Calculated properties

Pb₂SiGeN₄ (P3m1, No. 156), (0001) biaxial strain, ε = +2% by HSE06@PBE → calculated E_gap 1.29 eV
NaLiY₂Se₄ (Cm, No. 8) by HSE06@PBE → calculated E_gap 2.33 eV